crystal & case & method & greatest force pulling the Si back [eV/Å] & rise of the Si at the greatest force [Å] & angle of its flight from the normal (as the Si comes clear) [degrees] & kinetic energy of its lateral motion (as the Si comes clear) [eV] & kinetic energy of the slab (as the Si comes clear) [eV] & largest displacement in the slab (as the Si comes clear) [Å] \\
\hline
bare (100) face of Si$_{0.5}$Ge$_{0.5}$ reconstructed into a p(2×2) pattern of tilted dimers & recoil ejection of Si from the surface, 6.391 eV Si recoil perpendicular to and away from the surface, site 0.88 Å below the outermost atom, 3 Si–Ge surface bonds, cell area 1.22 nm², 0 K, one run & r²SCAN molecular dynamics & 2.62 & 0.71 & 37 & 0.09 & 0.36 & 0.58 \\